Calculated properties

Calculations on Ta2O5 in Cmmm (+1.5% uniaxial strain along [010], other dimensions held) with DFT (PBEsol) yield a ⟨d_NN⟩ of 1.945 Å, a shortest Ta nearest-neighbour distance of 1.920 Å and a distance from tantalum to the furthest atom in its first coordination sphere of 2.228 Å.
Calculations on InTi2N in No. 194 (-1.5% strain applied along the [0001] axis) with PET-OMAD-S (machine-learned potential) yield a volume of 14 Å3/atom.
Calculations on In2AlSbAs2 in P3m1 (-1.6% biaxial strain in the (0001) plane) with DFT (PBEsol) yield an E_strain of 5.181 meV per atom and an average in-plane stress (σ_xx + σ_yy)/2 (tensile > 0) of -1.855 GPa.
Calculations on ordered Sb2S1.5Te1.5 in No. 12 (-1.2% strain applied along the [001] axis) with PBE+D3(BJ) yield a volume of 28 Å3/atom.